Simulation summary

ωB97M(2)//PBE0-D3(BJ) gives the gas-phase reaction [AlMe2(NH2)]2 → 2 AlMe2(NH2) (remark: not checked against measurements) a dissociation enthalpy at 298 K of 231.4 kJ/mol. ωB97M-V//ωB97X-D3(BJ) predicts that the gas-phase proton-transfer reaction NbBr$_5$ + HCOOH → Nb(HCOO)Br$_4$ + HBr has a Eckart tunneling factor at the highest transition state (100 °C) of 1, a Eckart tunneling factor at the highest transition state (200 °C) of 1, a Eckart tunneling factor at the highest transition state (300 °C) of 1 and a Eckart tunneling factor at the highest transition state (400 °C) of 1. r2SCAN on r2SCAN+rVV10 geometries gives an O atom (in CO; bonded to C, and to 2 W of the surface) of reacted W(CO)6 (split into C5O5W (on W) and CO (on W)) on pristine tungsten (110) substrate (adsorption density 0.88 nm⁻²) (remark: other products may be lower) a Bader charge of O (ground state) of -1.18 e, a Bader charge of O (with the core hole, counting its charge) of -0.78 e and an adsorbate's gain of Bader electrons with the core hole (which overstates the charge transfer) of 0.89. CCSD(T) with measured sublimation enthalpies predicts that the reaction Ru(cymene)(tmm)(g) + 7 N2H4(g) → Ru(s) + 14 HCN(g) + 17 H2(g) (cymene: p-cymene, tmm: trimethylenemethane) has a reaction enthalpy at 298 K of 10.38 eV. r2SCAN gives a Ga atom (neighbours O at 1.76, 1.85 and 1.90 Å; H at 1.56 Å; nearest metal Ga at 3.10 Å; 1.56 Å from the defect) at an O vacancy holding two H (charge +2; as one H on metal and a hydroxyl; the missing O was bonded to 4 Ga; nearest metals Ga at 1.8 Å, Ga at 2.1 Å, Ga at 2.2 Å, Ga at 2.4 Å and Ga at 3.3 Å) in Ga$_2$O$_3$ (amorphous) (remark: not checked against measurements; a learned potential made the glass; without the cell's charged background, about 0.2 eV higher per unit of positive charge; with the core hole its sign may differ) an initial-state Ga 1s binding-energy shift (relative to its element's mean in the defect-free film) of 0.11 eV and an initial-state Ga 1s binding-energy shift (relative to the same atom without the defect) of 0.18 eV. r2SCAN+rVV10 gives the etch step *Al + *NH2 + HF(g) + HF(g) → *Al-F + HF(g) + NH3(g) (HF turning NH2 into NH3, with a second HF as the proton's relay) on NH$_2$- and H-covered (10$\bar{1}$0) face of AlN (one NH$_2$ on each topmost aluminum, one H on each topmost nitrogen) (computational cell spanning 0.93 nm² in the surface plane) (remark: not checked against measurements; a higher saddle may lie on the way; the saddle covers only a later part of the step; the saddle covers only part of the step) a reverse barrier (from the adsorbed products) of 0.07 eV. r2SCAN gives an In atom (bonded to 5 O; 3.47 Å from the defect) at an O vacancy (charge 0; the missing O was bonded to 3 Ga; nearest metals Ga at 1.5 Å, Ga at 1.7 Å, Ga at 2.5 Å, In at 3.0 Å and Ga at 3.3 Å) in amorphous In-Ga oxide (In:Ga = 1:1) (remark: not checked against measurements; a learned potential made the glass; with the core hole its sign may differ) an initial-state In 1s binding-energy shift (relative to its element's mean in the defect-free film) of 0.07 eV and an initial-state In 1s binding-energy shift (relative to the same atom without the defect) of -0.02 eV. HSE06 (relaxed in HSE06) predicts that the N$_2$ interstitial in amorphous InGaZnO$_4$ (E$_F$ = E$_{CBM}$, with respect to N$_2$(g), site bordering a void, geometry at charge 0: N$_2$ molecule, both N atoms without metal bonds) (remark: a learned potential made the glass; not checked against measurements; without dispersion; one site in one model) has a formation energy (charge 0) of 0.69 eV. r2SCAN with half a core hole predicts that an O atom (of a hydroxyl; neighbours Zn at 2.10 Å (which has 4 O), In at 2.25 Å (6 O), In at 2.32 Å (6 O); H at 0.973 Å; 0.97 Å from the defect) at interstitial H (charge +1; as a hydroxyl; nearest metals Zn at 2.3 Å, Zn at 2.5 Å, In at 2.5 Å, In at 2.7 Å and In at 2.9 Å) in amorphous In-Ga-Zn oxide (In:Ga:Zn = 5:1:6) (1 eV broadening, energy scale calibrated to ZnO's measured peak) (remark: such values missed their lab check; a learned potential made the glass) has an onset of the O K-edge absorption (where the cross-section reaches 0.25 Mb) of 533.66 eV, a centroid of the O K-edge absorption (over 528 to 548 eV) of 539.46 eV, a peak energy of the O K-edge absorption (1st of 2 peaks) of 536.0 eV and a peak energy of the O K-edge absorption (2nd of 2 peaks) of 539.4 eV. LAK on r2SCAN geometries gives germanium (space group Fd-3m) substitutionally doped with nitrogen to 6.8×10²⁰ atoms/cm³ (1.56 atomic percent) (non-SOC calculation, ordered array of neutral impurities, host at its undoped r2SCAN lattice constants, conduction band edge defined at L) (remark: not checked against measurements; one dopant per cell can't show mixed charge states) a number of free carriers per dopant in the host's bands of 0.00. scalar-relativistic CCSD(T) gives a free pair of neutral chlorine and bismuth atoms (lowest electronic state found, relative to the separated-atom limit) (remark: not checked against measurements) an interaction energy (0.9 Å apart) of 270.9 eV. ωB97M-V//ωB97X-D3(BJ) gives the gas-phase ligand exchange BCl3 + SiH2Cl2 → BHCl2 + SiHCl3 a Eckart tunneling factor at the highest transition state (100 °C) of 1, a Eckart tunneling factor at the highest transition state (200 °C) of 1, a Eckart tunneling factor at the highest transition state (300 °C) of 1 and a Eckart tunneling factor at the highest transition state (400 °C) of 1. PBEsol on HSE06 geometries predicts that In on Si's site in 4H-SiC (P63mc) (4H polytype, charge 0, spin 1/2, on the hexagonal site of Si, about C1 symmetry, nucleus: Si with 4 C at 1.85 to 1.89 Å, 1.85 Å from the atom with the most spin) (remark: the isotropic part lacks core polarization) has an isotropic ²⁹Si hyperfine coupling a of 9.63 MHz and an axial ²⁹Si hyperfine coupling b (A∥ = a + 2b) of 0.23 MHz. PBEsol predicts that Mo on the Zr site in B1 ZrN (remark: not checked against measurements) has a relaxation volume of -4.0 Å³, a slope of the formation energy with tensile biaxial strain in the (001) plane of 108 meV/% and a slope of the formation energy with tensile strain under uniaxial stress along [100] of 45 meV/%. ωB97M-V//r2SCAN+rVV10 predicts that BH3 adsorbed on amorphous SiO2 with 4.1 OH per nm² (coverage 0.69 per nm², reacted: split into BH2 (on O) and H (on Si), 1 B-H bond opened) (remark: the same calculation in r2SCAN+rVV10 missed its lab check; one small patch, and a learned potential made the glass; counts from the monomer, though the vapour can be largely dimers; the surface is metastable, as it has a lower form; other products may be lower) has a reactive adsorption energy from the gas (negative if exothermic) of -1.31 eV. HSE06 ΔSCF on r2SCAN+rVV10 geometries predicts that a Si atom (bonded to H, 2 O and C) of gaseous diethoxy(methyl)silane (SiHMe(OEt)2) (isolated molecule) has a core-level Si 2p3/2 binding energy (from the vacuum level, calibrated to one measured line) of 107.00 eV and a core-level Si 2p3/2 binding-energy shift (relative to Si bonded to 4 H in gaseous SiH4) of -0.10 eV. r2SCAN+rVV10 gives Lu-doped zinc-blende Al$_{0.67}$Sc$_{0.33}$N (8.33% of cations replaced) (σ = 0, single SQS configuration, Al$_{28}$Sc$_{16}$Lu$_4$N$_{48}$) a mean Bader charge of Al of 2.48 e, a mean Bader charge of Sc of 1.86 e, a mean Bader charge of Lu of 1.90 e and a mean Bader charge of N of -2.23 e. DD-r2SCAN gives a complex of interstitial H and a vacant O site in ZrSiO$_4$ (I4$_1$/amd, No. 141) (most stable geometry for each charge state) (remark: the supercell may bias an open shell's anisotropy; not checked against measurements) a lowest principal value of the elastic dipole (positive if it expands the crystal) (charge -2, Fermi level at the valence band top) of -2.4 eV, a middle principal value of the elastic dipole (positive if it expands the crystal) (charge -2, Fermi level at the valence band top) of 5.1 eV and a highest principal value of the elastic dipole (positive if it expands the crystal) (charge -2, Fermi level at the valence band top) of 11.9 eV. rev-vdW-DF2 predicts that the dissociation of MoOI* into MoI* and O* on Si-terminated hexagonal MoSi$_2$(10$\bar{1}$1) (remark: this method missed its lab check) has an activation barrier from the adsorbed reactant of 0.49 eV. HSE06 on r2SCAN geometries gives an In atom (bonded to 5 O; to 6 O without the defect; 2.56 Å from the defect) at an O vacancy (charge +2; the missing O was bonded to 2 In, 1 Ga and 1 Zn; nearest metals Zn at 1.8 Å, Ga at 2.5 Å, In at 2.6 Å, In at 2.7 Å and Zn at 3.5 Å) in amorphous In-Ga-Zn oxide (In:Ga:Zn = 4:2:3) (remark: such values missed their lab check, which had only other elements; a learned potential made the glass; the structure isn't a minimum in HSE06) a quadrupole coupling C_Q of ¹¹⁵In of -221 MHz. r2SCAN+rVV10 gives monoclinic (P21/c) Hf0.5Zr0.5O2 with Ge on 6.25% of the cation sites (clamped to the polar phase's (001) plane at -2% biaxial strain, in its own lowest orientation, one quasi-random Hf15Zr15Ge2O64 cell) (remark: not checked against measurements) an energy relative to the polar Pca21 film of -33.1 meV per formula unit. HSE06 gives As on the O site in B4 ZnO (charge +1, spin 1, about C1 symmetry, nucleus: O with 4 Zn at 1.94 to 1.99 Å, 3.3 Å from the atom with the most spin) an isotropic ¹⁷O hyperfine coupling a of -12.4 MHz, an axial ¹⁷O hyperfine coupling b (A∥ = a + 2b) of -5.11 MHz, a quadrupole coupling eQVzz/h of ¹⁷O of -0.79 MHz, a field-gradient asymmetry η of 0.65, a net spin on the atom (in its Voronoi cell) of 0.062 electrons and a net s spin on the atom (in its PAW sphere) of 0.003 electrons. HSE06-D3(BJ)//r2SCAN+rVV10 predicts that the reaction O-Sn(NMe2)3* → O-SnH(NMe2)2* + MeN=CH2 (β-hydride elimination; following O-H* + Sn(NMe2)4 → O-Sn(NMe2)3* + HNMe2; the grafted Sn is bonded to one O and one OH of the surface) on hydroxylated rutile SnO$_2$(110) with 4.7 terminal OH and 4.7 bridging OH per nm² (cell cross-section 1.29 nm² parallel to the surface) (remark: not checked against measurements; sensitive to the slab's thickness) has a reaction energy (to the separated products, at the best site found) of 1.24 eV. r2SCAN+rVV10 gives Hf(OMe)4 adsorbed on diamond(100)-(2×1), with one H on each dimer atom (coverage 0.99 per nm², intact) a deformation energy of the surface of 0.00 eV, a deformation energy of the adsorbate of 0.08 eV, an interaction energy of the deformed adsorbate and surface of -0.63 eV and a nonlocal dispersion term of the adsorption energy of -0.48 eV.